First-principles data

r²SCAN predicts that YZr₃N₄ [P4/mmm] has a shear modulus of elasticity of 156.6 GPa and an E of 384 GPa. When Si3N4 (P63/m) is measured, the shear modulus is 121 GPa (ceramic, hot-pressed NC-132, with sintering additive, uncorroded) and the Young's modulus is 310 GPa (ceramic, hot-pressed, Si3N4 > 95%). GGA-PBE predicts that beta-Si₃N₄ has a shear modulus of elasticity of 120 GPa and an E of 307 GPa.